Computed values

crystal  case  method  remark  thermochemical threshold energy at 0 K [eV]
gas-phase dissociative ionization e⁻ + ZnMe(NSi2H6) → Zn(NSi2H6)⁺ + CH3 + 2 e⁻  -  PBE0-D3(BJ)//ωB97X-D3(BJ)  not checked against measurements  11.34
gas-phase ion-pair formation e⁻ + SiEt2Cl → SiEtCl⁻ + C2H5⁺ + e⁻  -  CCSD(T)//ωB97X-D3(BJ)  not checked against measurements  9.42
H⁻ production by DEA to gas-phase BH3(NH3) with BH2(NH3) as the neutral fragment  -  ωB97M-V//ωB97X-D3(BJ)  not checked against measurements  3.61
gas-phase dissociative ionization e⁻ + HNEtMe → NHEt + CH3⁺ + 2 e⁻  parent molecule: ethylmethylamine  ωB97M-V//ωB97X-D3(BJ)  -  13.16
gas-phase dissociative ionization e⁻ + Ni(CO)3(PMe3) → Ni(CO)2(PMe3) + CO⁺ + 2 e⁻  -  r2SCAN-D4//ωB97X-D3(BJ)  not checked against measurements  15.43
gas-phase dissociative electron attachment e⁻ + Hhfac → CF3CCHC(O)CF3⁻ + OH  parent molecule: hexafluoroacetylacetone (enol)  B2GP-PLYP-D3(BJ)//ωB97X-D3(BJ)  not checked against measurements  2.13
gas-phase dissociative ionization e⁻ + ZnEt2(thf) → ZnEt(thf)⁺ + C2H5 + 2 e⁻  thf: tetrahydrofuran  r2SCAN-D4//ωB97X-D3(BJ)  not checked against measurements  7.57
gas-phase dissociative ionization e⁻ + TeMe(NHMe) → Te(NHMe) + CH3⁺ + 2 e⁻  -  PBE0-D3(BJ)//ωB97X-D3(BJ)  not checked against measurements  12.08
gas-phase ion-pair formation e⁻ + HfI(NMe2)3 → HfI(NMe2)2⁺ + NMe2⁻ + e⁻  -  ωB97M-V//ωB97X-D3(BJ)  not checked against measurements  9.77
the gas-phase dissociative electron attachment e⁻ + FeCp(NH2) → FeCp + NH2⁻  -  r2SCAN-D4//ωB97X-D3(BJ)  not checked against measurements; a ground state's spin is unsure  2.99
dissociative electron ionisation of an isolated CF3OCH3 molecule giving neutral CF3OCH2, H⁺ and 2 outgoing electrons  parent molecule: methyl trifluoromethyl ether  B2GP-PLYP-D3(BJ)//ωB97X-D3(BJ)  this method's mean absolute error is over its lab check's limit  17.77
gas-phase dissociative ionization e⁻ + SiCl2(OMe2) → SiCl2⁺ + Me2O + 2 e⁻  -  CCSD(T)//ωB97X-D3(BJ)  not checked against measurements  10.29
dissociative ionization of gaseous PtBr2(CO)2 by electron impact to give PtBr2(CO) + CO⁺ + 2 e⁻  -  PBE0-D3(BJ)//ωB97X-D3(BJ)  not checked against measurements  15.81
gas-phase dissociative ionization e⁻ + GeMe3 → GeMe2 + CH3⁺ + 2 e⁻  -  ωB97M-V//ωB97X-D3(BJ)  not checked against measurements; a structure keeps a stray imaginary mode  11.74
H⁻ production by DEA to gas-phase ZrHCl3 with ZrCl3 as the neutral fragment  -  B2GP-PLYP-D3(BJ)//ωB97X-D3(BJ)  not checked against measurements  2.35
gas-phase dissociative ionization e⁻ + nPrOH → CH3CH2CHOH + H⁺ + 2 e⁻  parent molecule: 1-propanol  ωB97M-V//ωB97X-D3(BJ)  -  17.45
gas-phase dissociative electron attachment e⁻ + SnCl2(NEt2) → SnCl(NEt2) + Cl⁻  -  ωB97M-V//ωB97X-D3(BJ)  not checked against measurements  -1.31
the gas-phase dissociative ionization e⁻ + GaH(NEtMe) → Ga(NEtMe) + H⁺ + 2 e⁻  -  ωB97M-V//ωB97X-D3(BJ)  not checked against measurements  14.71
gas-phase dissociative ionization e⁻ + ZnMePh → ZnPh + CH3⁺ + 2 e⁻  -  ωB97M-V//ωB97X-D3(BJ)  not checked against measurements  12.91
gas-phase dissociative ionization e⁻ + TeH(NHMe) → TeH + NHMe⁺ (rearranged) + 2 e⁻  -  PBE0-D3(BJ)//ωB97X-D3(BJ)  not checked against measurements  7.92
the gas-phase dissociative electron attachment e⁻ + RuOBr4 → RuBr4 + O⁻  -  ωB97M-V//ωB97X-D3(BJ)  not checked against measurements; unsure, as CCSD(T) disagrees  1.54
gas-phase dissociative electron capture by Ir(allyl) producing allyl⁻ and a free Ir atom  -  B2GP-PLYP-D3(BJ)//ωB97X-D3(BJ)  not checked against measurements; includes a large, rough spin-orbit shift  2.89
gas-phase DI channel e⁻ + LaCl3(NH3) → 2e⁻ + LaCl2(NH3)⁺ + Cl  -  B2GP-PLYP-D3(BJ)//ωB97X-D3(BJ)  not checked against measurements  10.78
the gas-phase dissociative ionization e⁻ + SbOCl3 → SbOCl2 + Cl⁺ + 2 e⁻  -  PBE0-D3(BJ)//ωB97X-D3(BJ)  not checked against measurements  15.55